First-principles data

r²SCAN run on bcc Ta(110) / bcc W(110) junction, bottom-to-top order, ≤2.1% strain, close-packed directions aligned (remark: this method missed its lab check; an idealized interface) finished: W_ad (W on Ta) = 6.51 J m-2
RPBE run on fcc Cu(111)/bcc Mo(110)/fcc Cu(111) sandwich with 4 atomic layers of Mo, stack listed bottom to top, 10:8:10 surface unit cells, maximum strain 1.1%, twist between close-packed rows of successive crystals 6° then 6°, leads aligned (remark: the same calculation in r2SCAN missed its lab check; an idealized interface) finished: work of adhesion W_ad at the Mo/upper Cu interface = 2.86 J m-2
r2SCAN+rVV10 run on coincidence interface of Si-terminated CoSi2(111) with N-terminated WC-type TaN(0001), lattices matched 7:12 by surface cells, in-plane rotation 10.9°, TaN lattice strained to fit by -2.2% and -2.2% (remark: the same calculation in r2SCAN missed its lab check; an idealized interface; its electronic or magnetic state is unsure; a lower structure may exist; the clean interface may be only metastable; the parted face is only metastable) finished: W_ad = 3.78 J m-2, work of separation for a clean split at the interface, with no atoms transferred between the faces = 3.78 J m-2
r²SCAN run on Mo-terminated A15 Mo3Al(001) / 4 atomic planes of hcp Ru(0001) / Mo-terminated A15 Mo3Al(001) junction, stack listed bottom to top, 4:15:4 surface unit cells, maximum strain 2.3%, twist between close-packed rows of successive crystals 14° then 14° (remark: this method missed its lab check; an idealized interface; a layer is distorted or partly rebuilt; it has moments that may be an artifact; a lower structure may exist) finished: W_ad of the Ru/upper Mo3Al interface = 4.84 J m-2